We ran rev-vdW-DF2 on an adsorbed layer of NH3 on Si-terminated C54-TiSi2(111) (supercell area of 1.36 nm²) (remark: not checked against measurements) and found that its average binding energy per adsorbate at 0.7 per nm², with negative meaning bound is -0.69 eV, its average binding energy per adsorbate at 2.9 per nm², with negative meaning bound is -0.52 eV and its average binding energy per adsorbate at 4.4 per nm², with negative meaning bound is -0.41 eV.
We ran r²SCAN on a single interstitial Cu atom in a-Ge2As3Se5 (defect charge +2, energetically preferred site of each cell, arithmetic mean over cells) (remark: a learned potential made the glass; the guest binds to a flaw of the glass in some cells; charge or spin leaves the guest in some cells) and found that its QTAIM charge of Cu is 0.43 e and its total magnetisation is 1 Bohr magnetons.
When one impact of a neutral 25 eV H atom on bare Ru(0001) slab (perpendicular incidence, nominal impact point 0.1 Å from the topmost Ru, incidence axis 0.10 Å from Ru in the top layer and 1.48 Å from Ru 2.0 Å below that layer, Ts = 0 K) is calculated with r²SCAN molecular dynamics (remark: not checked against measurements; the pseudopotentials make the closest collision's repulsion too high; the error in the total energy is over a tenth of the energy lost; one trajectory, not a mean; leaves out the loss to the electrons, which may be larger), the H kinetic energy after reflection is 24.13 eV and the retained energy fraction of reflected H is 96.5 %.
When B2H6 adsorption on NH2- and H-covered Si(100)-2×1, one NH2 and one H per dimer, all NH2 on the same side of the row (molecular adsorption, coverage 0.85 nm⁻²) is calculated with r²SCAN+rVV10, the slab deformation energy is 0.01 eV, the distortion energy of the adsorbate, E_dist,ads is 0.01 eV, the interaction energy of the deformed adsorbate and surface is -0.25 eV and the nonlocal correlation contribution to the adsorption energy (dispersion) is -0.12 eV.
When AlCl on Co(0001) (supercell area of 0.85 nm²) is calculated with r²SCAN+rVV10//rev-vdW-DF2 (remark: not checked against measurements), the average binding energy per adsorbate at 1.2 per nm², with negative meaning bound is -3.07 eV.
When an O atom (bonded to 2 In, 1 Ga and 1 Zn; 3.41 Å from the defect) at an O vacancy holding one H (charge -1; as H on metal; the missing O was bonded to 1 Ga and 3 Zn; nearest metals Zn at 2.0 Å, Ga at 2.0 Å, In at 2.1 Å, Zn at 2.8 Å and Ga at 2.9 Å) in amorphous InGaZnO4 (cooled at 3 K/ps) is calculated with r²SCAN (remark: not checked against measurements; a learned potential made the glass; metals trap two of the electrons, and in HSE06 such forms are almost never as stable as charge +1; without the cell's charged background, about 0.2 eV higher per unit of positive charge; with the core hole its sign may differ), the initial-state O 1s core-level shift (CLS) from the mean O binding energy in the defect-free film is -0.17 eV and the initial-state chemical shift of the O 1s XPS binding energy from the same atom's defect-free value is 0.06 eV.
When an O atom (bonded to 3 In and 1 Zn; 3.03 Å from the defect) at interstitial H (charge -1; as a hydroxyl; nearest metals In at 2.3 Å, Zn at 2.5 Å, In at 2.6 Å, Zn at 2.8 Å and In at 2.9 Å) in a-InGaZnO (In:Ga:Zn = 4:2:3) is calculated with LAK on r²SCAN geometries (remark: such values missed their lab check; a learned potential made the glass; metals trap two of the electrons, and in HSE06 such forms are almost never as stable as charge +1; includes a lasting rearrangement of the glass), the C_Q(¹⁷O) is -3.01 MHz.
When gaseous IrMeF⁻ (singlet, rearranged, anion of: fluoro(methyl)iridium) is calculated with ωB97X-D3(BJ) (remark: a ground state's spin is unsure), the vibrational zero-point energy is 0.881 eV, the lowest harmonic wavenumber ν̃_min is 74 cm⁻¹ and the highest harmonic vibrational frequency is 2976 cm⁻¹.
When the reaction [C5H9O2]* + Ru(EtCp)2 → EtCp* + [C5H9O2]Ru(EtCp) (Ru(EtCp)2 = bis(ethylcyclopentadienyl)ruthenium) at a full inhibitor layer of pivalic acid (bound by tBuCOOH + NH2* → C5H9O2* + NH3; 3.4 per nm²), less one molecule per cell, on a-Si3N4 with 4.3 NH2/nm² and 4.3 NH/nm² (surface cell area 1.16 nm²) is calculated with rev-vdW-DF2//r²SCAN+rVV10 (remark: not checked against measurements; from a constrained structure, not a true saddle; its edge-sharing tetrahedra may be unusually reactive; one patch of a glass that a learned potential made; the slab has a lower form), the energy of the transition state with respect to the separated reactants is 5.58 eV and the reaction barrier from the adsorbed state is 6.32 eV.
When Al substituting for W at the (114)[1-10] symmetric tilt grain boundary in C11b WSi2 (one solute atom per 0.82 nm²) is calculated with RPBE (remark: not checked against measurements), the effect of solute on work of separation, per solute atom, Rice-Wang (positive = cohesion-enhancing, negative = embrittling), ground-state solute site on either fracture surface is -1.55 eV.
When AlN (wurtzite), Ga content 12.5% and Y content 12.5% of cation sites (cell and ions relaxed to zero stress, one Al36Ga6Y6N48 SQS cell, single ferroelectric domain) is calculated with HSE06 (remark: the same calculation in r2SCAN+rVV10 missed its lab check), the piezoelectric coefficient d33 is 8.3 pm/V, the piezoelectric coefficient d31 is -3.5 pm/V, the piezoelectric coefficient d15 is -3.9 pm/V and the effective thin-film piezoelectric constant d33,f, clamped in plane, along c is 5.54 pm/V.
When the vacancy–germanium complex (V_{Ga}–Ge_{Ga}) in beta-Ga2O3 (charge 0, spin 1, on the Ga site with 4 O at a mean 1.84 Å and the Ga site with 4 O at a mean 1.84 Å, about C2h symmetry, nucleus: Ga with 4 O at 1.83 to 1.86 Å, 4.28 Å from the atom with the most spin, mean of 2 alike) is calculated with PBEsol on HSE06 geometries (remark: the isotropic part lacks core polarization), the ⁶⁹Ga isotropic hyperfine coupling is -3.64 MHz and the axial hyperfine coupling constant b of ⁶⁹Ga (with A∥ = a + 2b) is 0.18 MHz.
When copper at an interstitial site in monoclinic HfO2 (#14) (lowest formation energy configuration for each q) is calculated with HSE06 (remark: not checked against measurements), the E(+2/+1) - E_VBM is 2.45 eV, the pressure coefficient of the (+2/+1) charge transition level with respect to the valence band edge is -5 meV/GPa and the pressure coefficient of the (+2/+1) transition level relative to the conduction band, as depth below the CBM is 6 meV/GPa.
We ran RPBE-D3//r²SCAN+rVV10 on MeSH adsorbed on hydroxylated monoclinic ZrO2(-111), with 4.5 bridging OH per nm² (molecular adsorption, coverage 0.75 nm⁻²) (remark: not checked against measurements; at best metastable, as a reacted form is lower in r2SCAN+rVV10) and found that its adsorption energy, negative when adsorption is favourable is -0.76 eV.
When hcp Os is calculated with PBEsol (remark: not checked against measurements), the ρ₀λ product along a (constant mean free path approximation) is 6.40 ×10⁻¹⁶ Ω m², the ρ₀λ product along c (constant mean free path approximation) is 4.33 ×10⁻¹⁶ Ω m² and the direction-averaged ρ₀λ product (constant mean free path approximation) is 5.52 ×10⁻¹⁶ Ω m².
We ran a mean-field microkinetic model on r²SCAN+rVV10//rev-vdW-DF2 (worse than guessing on published processes) on thermal ALD of RuAl on Al-terminated RuAl(100) from Ru(acac)3, then Al(CH3CH(CH2)CH3)3 (doses: 10 Pa for 2 s then 100 Pa for 10 s, with 5 s purges, acac: acetylacetonate) (remark: this model missed its lab check; the model has no sink for the precursor's carbon, so any that stays limits growth; saturation is unsure, as dense layers rebuild the surface; the cycles deposit an excess of the co-reactant's metal, off the film's composition; the amount may depend on the film's assumed reach; the co-reactant alone keeps depositing its own metal) and found that its net Al deposition per ALD cycle at 400 °C is 2.4e+06 atoms/nm² and its net Ru deposition per ALD cycle at 400 °C is 5.2 atoms/nm².